formula	system	functional	remark	result
bare, unpassivated (10-10) AlN	N atom (in C2H6N; bonded to 2 C, and to Al of the surface) of reacted SiH(NMe2)3 (split into C4H13N2Si (on Al and N) and C2H6N (on Al)), areal coverage of 1.08 per square nanometer	r²SCAN ΔSCF on r²SCAN+rVV10 geometries	not checked against measurements; other products may be lower	initial-state part of the N 1s shift (relative to N bonded to 2 C and Si in gaseous SiH(NMe2)3) 0.12 eV
vacant O site in amorphous In–Sb oxide (In:Sb = 5:1)	site-averaged	DD-PBE0	a learned potential made the glass; not checked against measurements; some of its traps are shallow in r2SCAN, and may ionise in a larger cell; leaves out sites that trap nothing; at some sites another trap is over 1 eV lower	transition level below conduction band (+2/0) -0.11 eV; transition level below conduction band (+2/0, after any downhill hop at each charge) -0.32 eV; transition level below conduction band (+2/0, with both charges kept at one site) 0.04 eV
the gas-phase ligand exchange SiBr4 + SiH2I2 → SiBr3I + SiH2BrI	-	transition-state theory with Eckart tunneling on ωB97M-V//ωB97X-D3(BJ)	not checked against measurements	log10 of the rate constant in cm³ molecule⁻¹ s⁻¹ (100 °C, high-pressure limit) -40.2; log10 of the rate constant in cm³ molecule⁻¹ s⁻¹ (200 °C, high-pressure limit) -34.9; log10 of the rate constant in cm³ molecule⁻¹ s⁻¹ (300 °C, high-pressure limit) -31.5; log10 of the rate constant in cm³ molecule⁻¹ s⁻¹ (400 °C, high-pressure limit) -29.0
the reaction SiFCH3* → SiCH3* + F* on Si-terminated HfSi(210) (axes b < c < a)	-	optB88-vdW//rev-vdW-DF2	not checked against measurements	reaction energy (each species adsorbed separately) 0.12 eV
HCHO adsorbed on the (111) surface of iridium precovered with 1.9 hfac per nm²	1.61 nm² cell, hfac: hexafluoroacetylacetonate	RPBE//rev-vdW-DF2	the same calculation in rev-vdW-DF2 missed its lab check on clean surfaces; an adsorbed state may be short-lived; the clean surface's cell may differ in width	change in adsorption energy from the clean surface (positive if weaker) 0.21 eV
a-In-Zn-O (cation ratio In:Zn = 2:1)	O atom (bonded to 3 In and 1 Zn; 3.89 Å from the defect) at interstitial H (charge -1; as a hydroxyl; nearest metals Zn at 2.4 Å, In at 2.5 Å, Zn at 2.8 Å, Zn at 2.8 Å and Zn at 2.9 Å)	r2SCAN	not checked against measurements; a learned potential made the glass; it may ionize in a larger cell; metals trap two of the electrons, and in HSE06 such forms are almost never as stable as charge +1; includes a lasting rearrangement of the glass; without the cell's charged background, about 0.2 eV higher per unit of positive charge; with the core hole its sign may differ	initial-state O 1s binding-energy shift (relative to its element's mean in the defect-free film) 0.39 eV; initial-state O 1s binding-energy shift (relative to the same atom without the defect) -0.06 eV
the reaction AlH3(N(CH3)3)* → AlH3* + N(CH3)3* on Al/Sc-terminated Al3Sc(111) precovered with 5.2 I per nm²	1.16 nm² cell	RPBE//rev-vdW-DF2	the layer rearranges into a higher form than its reference, and a lower one may exist; no saddle was found on the path; the reactant is unbound in this method, so this means little	energy of the proposed path's top above the adsorbed reactant 0.66 eV
gas-phase reaction LaCp2(OiPr) → LaCp2 + OiPr	-	a collision-limit estimate on CCSD(T)//PBE0-D3(BJ)	not checked against measurements; a large T1 diagnostic	log10 of an upper bound on the high-pressure rate constant in s⁻¹ (200 °C) -34.7; log10 of an upper bound on the high-pressure rate constant in s⁻¹ (300 °C) -25.3; log10 of an upper bound on the high-pressure rate constant in s⁻¹ (400 °C) -18.6